Simulation summary

According to DD-PBE0 on HSE06 geometries, Ni on In's site in bixbyite In2O3 (Ia-3) (charge 0, spin 1/2, on the In site with 6 O at a mean 2.18 Å, about Ci symmetry, nucleus: In with 6 O at 2.13 to 2.24 Å, 3.27 Å from the atom with the most spin, mean of 2 alike) has a quadrupole coupling eQVzz/h of ¹¹⁵In of 137 MHz and a net spin on the atom (in its Voronoi cell) of 0.001 electrons.

According to LAK on r²SCAN geometries, a Ga atom (bonded to 4 O; 3.01 Å from the defect) at interstitial H (charge +1; as a hydroxyl; nearest metals Zn at 2.5 Å, Zn at 2.5 Å, In at 2.7 Å, Ga at 3.0 Å and Ga at 3.0 Å) in amorphous InGaZnO4 generated with a cooling rate of 270 K/ps (remark: such values missed their lab check; a learned potential made the glass) has a quadrupole coupling C_Q of ⁷¹Ga of -6.8 MHz.

At the HSE06 level, an O vacancy near the interface of amorphous Al2O3 on amorphous In3GaZn2O8 (1.4 Å into the amorphous Al2O3 from interface 2, at a site bonded to 3 Al) (remark: one site in one model; one charge is only metastable; a nearby site is lower; a lower state of another sort isn't counted; includes a wider rearrangement of the stack; not converged with the cell's size; a lower structure may be missing; this method missed its lab check) shows a transition level above valence band of amorphous In3GaZn2O8 (+2/+1) of 3.55 eV, a transition level below conduction band of amorphous In3GaZn2O8 (+2/+1) of -1.29 eV, a transition level above valence band of amorphous Al2O3 (+2/+1) of 4.00 eV and a transition level below conduction band of amorphous Al2O3 (+2/+1) of 1.44 eV.

At the HSE06-D3//r²SCAN+rVV10 level, HNMe2 adsorbed on α-cristobalite SiO2(101) with 4.9 single silanols per nm² (intact molecule, surface coverage 0.61 nm^-2) (remark: the same calculation in r2SCAN+rVV10 missed its lab check) shows an adsorption energy (negative if bound) of -0.87 eV.

At the r²SCAN-D4//PBE0-D3(BJ) level, the gas-phase reaction Sn(OtBu)4 + HF → SnF(OtBu)3 + tBuOH (remark: not checked against measurements; the saddle lies below the separated products; the reactants first form a complex; the barrier from the reactants' complex may be much higher) shows an activation enthalpy at 298 K (one step, from separated reactants) of -37.5 kJ/mol.

At the rev-vdW-DF2//r²SCAN+rVV10 level, the reaction HfCp2Me2 → Hf(C5H5)Me2* + C5H5* (HfCp2Me2 = bis(cyclopentadienyl)dimethylhafnium) on bare Ru(0001) (1.01 nm² cell) (remark: r2SCAN+rVV10 missed its lab check on barriers; a higher saddle may lie on the way) shows a transition-state energy (relative to the separated reactants) of -1.88 eV.

At the scalar-relativistic ωB97M-V level, a neutral Ga atom interacting with a neutral W atom in vacuum (head-on approach along the lowest potential curve found, at the stated c.m. energy) (remark: not checked against measurements) shows a distance of closest approach (at 300 eV) of 0.882 Å, a distance of closest approach (at 1000 eV) of 0.660 Å and a distance of closest approach (at 3000 eV) of 0.4851 Å.

At the LAK on r²SCAN geometries level, In2O3 (Ia-3) with Cl on 2.08% of the O sites (9.5×10²⁰ cm⁻³) (periodic array of neutral dopants, at the undoped r2SCAN lattice, no spin-orbit coupling) (remark: not checked against measurements) shows a dopant scattering potential for electrons (rms matrix element times cell volume, between states 0.62 Å⁻¹ apart and 1.21 eV from the band edge) of 15 eV Å³.

At the r²SCAN+rVV10//rev-vdW-DF2 level, the conversion of an adsorbed C6 ring into an adsorbed C6 chain on Mo(321) (chain-C6: a chain of bare carbon atoms, ring-C6: a ring of bare carbon atoms) (remark: not checked against measurements) shows a reaction energy (each species adsorbed separately) of -1.69 eV.

According to r²SCAN+rVV10, iron-doped HfO2 in the polar Pca2_1 phase, Fe on 18.8% of cation sites with compensating V_O on 4.69% of O sites (0 GPa, one Hf26Fe6O61 quasirandom supercell, spatially uniform +P to −P switching, cross-plane oxygen motion through Pbcm) (remark: an electronic state is unsure) has a volume per cation site (at the transition state) of 31.92 Å³ and a calculated band gap (at the transition state) of 1.41 eV.

At the rev-vdW-DF2//r²SCAN+rVV10 level, pyridine adsorbed on W native oxide, modeled as a-WO3 with 4.1 OH/nm² (cell footprint 1.46 nm²) (remark: not checked against measurements; one patch of a glass that a learned potential made) shows a molecular adsorption energy (negative if bound) of -1.10 eV.

At the transition-state theory on rev-vdW-DF2//r²SCAN+rVV10 level, the etch step *NbBr3 + *Br → NbBr4(g) (the Nb is an adatom, and takes Br from the terrace) on Nb(110) whose terrace holds 0.8 Br atoms per nm² (simulation cell with a 1.23 nm² cross-section parallel to the surface) (remark: not checked against measurements; the products lie above the transition state; the saddle may be that of another motion) shows a log10 of the rate constant of crossing the barrier in s⁻¹ (25 °C) of 4.3, a log10 of the rate constant of crossing the barrier in s⁻¹ (250 °C) of 7.7 and a log10 of the rate constant of crossing the barrier in s⁻¹ (600 °C) of 9.5.

According to r²SCAN+rVV10, an unsupported 6-cation-layer Hf0.5Zr0.5O2 (010) slab cleaved from the monoclinic P21/c phase (Hf and Zr ordered in alternating planes, 1 × (O → 2 Cl) per face per 27 Å² surface cell) (remark: not checked against measurements) has a mean bond length of O bound to 4 cations (at the face with the lower vacuum level) of 2.21 Å and a mean Bader charge of O bound to 4 cations (at the face with the lower vacuum level) of -1.35 e.

At the DD-PBE0 on HSE06 geometries level, the germanium-zinc pair (Ge_{Si}–Zn_{Si}) in Si (charge 0, spin 1, about Cs symmetry, nucleus: Zn with 3 Si at 2.33 to 2.44 Å and 1 Ge at 2.50 Å, part of the defect, 2.5 Å from the atom with the most spin) (remark: the ground state is unsure) shows a quadrupole coupling eQVzz/h of ⁶⁷Zn of -29.5 MHz and a net spin on the atom (in its Voronoi cell) of 0.211 electrons.

At the ωB97M-V//ωB97X-D3(BJ) level, gaseous CCl4 (name: carbon tetrachloride) (remark: not checked against measurements) shows an adiabatic ionization energy (the cation is in loosely held pieces) of 10.73 eV, an adiabatic electron affinity (the anion is much stretched) of 1.04 eV and an anion vertical detachment energy (the anion is much stretched) of 2.96 eV.

According to r²SCAN+rVV10//rev-vdW-DF2, C2H4 adsorbed on Si-terminated NbSi2(10-12) (remark: the same calculation in rev-vdW-DF2 missed its lab check) has an adsorption energy (negative if bound) of -1.36 eV and a formation energy (against CH4(g) and H2(g)) of 1.26 eV.

At the transition-state theory on HSE06-D3(BJ)//r²SCAN+rVV10 level, the reaction Ge2H6(g) + Cl* → GeH3* + GeH3Cl(g) (exchange with a surface group; the two bonds swap partners) at a surface Ge atom next to Si on Cl-covered Si(001)-2×1 (2.36 nm² cell) (remark: not checked against measurements; a lower path may exist) shows a log10 of the rate constant of crossing the barrier in s⁻¹ (from the adsorbed state, 800 °C) of 1.7.

According to HSE06 on r²SCAN+rVV10 geometries, monoclinic (P21/c) ZrO2 with Al on 12.5% of the cation sites and Ta on 12.5% of the cation sites (stress-free, one quasi-random Zr24Al4Ta4O64 cell) (remark: not checked against measurements) has an energy relative to the polar Pca21 phase of -61.9 meV per formula unit.

At the HISS level, N on O's site in monoclinic HfO2 (P21/c) (on the O site with 3 Hf neighbours at a mean 2.08 Å, net spin 1 μB at charge +6 and 0 μB at charge +5, in a metastable form at charge +5) (remark: it has rearranged away from the named sites; an unsure charge correction; the host also self-traps holes; such values missed their lab check) shows a vertical photoionization energy (hole release from charge +6) of 2.90 eV.

According to DD-RSH-CAM, Cr on Al's site in MgAl2O4 spinel (Fd-3m) (remark: the carriers may be the host's own; a charge may not be stable; this method missed its lab check) has a highest stable charge of 3 e.

According to ωB97M-V/C-PCM//B3LYP-D4, OH⁻-mediated Si–O bond scission in the SiO2 model cluster Si(OH)F2-OSiH3 in water (3 added explicit waters, c(etchant) = 1 mol/L, along the associative path) (remark: this method missed its lab check) has a Gibbs energy of the reactant complex relative to the separated reactants (25 °C) of -41.4 kJ/mol, a Gibbs energy of the first transition state relative to the separated reactants (Si-O forms and 2 H transfers, 25 °C) of 10.9 kJ/mol, a Gibbs energy of the intermediate relative to the separated reactants (adduct, 25 °C) of -60.8 kJ/mol, a Gibbs energy of the second transition state relative to the separated reactants (Si-O breaks, 25 °C) of -4.4 kJ/mol and a Gibbs energy of the product complex relative to the separated reactants (25 °C) of -50.0 kJ/mol.

According to r²SCAN+rVV10, a single Mo adatom on Ta(110) with W in a quarter of its top layer (remark: the added element's arrangement is assumed) has a distance to the nearest Ta atom (at the easiest hop's saddle) of 2.41 Å, a height above the clean surface's outermost atom (at the easiest hop's saddle) of 1.82 Å, a Bader charge (at the easiest hop's saddle) of -0.33 e and a magnitude of its Hirshfeld spin moment (at the easiest hop's saddle) of 0.88 μB.

At the ωB97M-V/SMD//B3LYP-D4 level, the second intermediate in the aqueous cleavage of the Si-O bond of Si(CH3)(OH)2-OSiH3 (a cluster model of a low-k organosilicate) by HF with H3O⁺ (3 further explicit waters, etchant at 1 mol/L, its parts already together, associative path; at this point: adduct) shows a Si-O Wiberg bond order (bond to the leaving group) of 0.35, an intrinsic atomic orbital charge on the central Si of 1.85 e, an intrinsic atomic orbital charge on the leaving O of -0.85 e and a Si-F Wiberg bond order (new bond) of 0.53.

At the r²SCAN on HSE06 geometries level, the hydrogen-hydrogen pair (H_{i}–H_{i}) in monoclinic ZrO2 (P2_1/c) (charge -1, spin 1/2, about C1 symmetry, nucleus: Zr with 7 O at 2.06 to 2.28 Å, 3.32 Å from the atom with the most spin) (remark: this charge is never the stable one) shows a net spin on the atom (in its Voronoi cell) of 0.039 electrons.